DFT results

Crystal, Symmetry, System, Theory, Remark, Result
GdSn3, P4/mmm, "uniaxially strained by -1.5% along [110], zero transverse strain", DFT (PBEsol), -, calculated energy gap 0.00 eV
ScCu2O4, I41/a, on the lattice of GdCu2O4, HISS, -, electronic DOS in a window of about ±0.4 eV centered on the Fermi energy 0.118 states/eV per atom; spin polarization near the Fermi level 100 %; largest atomic spin magnetic moment 0.580 Bohr magnetons
Hg2NI, P6_3/mmc, keeping the Hg2NBr lattice, GLLB-SC, -, calculated energy gap 1.32 eV
Sn7Pb7Si2, P3m1, -, LAK, doubtful: it includes the strain energy of another functional's geometry, E_f 0.23 eV atom⁻¹
FePdS2, P-6m2, -3% [0001] uniaxial strain, OFR2, -, electronic DOS in a window of about ±0.2 eV centered on the Fermi energy 0.765 states/eV per atom; mean magnitude of the group velocity on the Fermi surface 2.657 10⁵ m/s; spin polarization near the Fermi level -22.60 %; largest atomic spin magnetic moment 0.885 Bohr magnetons
Mn2Ga3, P-3m1, (0001)-plane biaxial strain: -3.6%, DFT (PBEsol), -, electronic DOS in a window of about ±0.2 eV centered on the Fermi energy 0.616 states/eV per atom; spin polarization near the Fermi level 24.21 %; largest atomic spin magnetic moment 1.596 Bohr magnetons; strain-induced change in total energy 41.33 meV atom⁻¹; mean in-plane stress (negative in compression) -13.76 GPa
lithium persulfide, I4/mmm, -, DFT (LDA), -, conduction-band effective mass 0.53 m0
W3Mo2Ru3, Pm, at 15 GPa, DFT (r2SCAN), -, mean atomic volume 14.5 Å³ per atom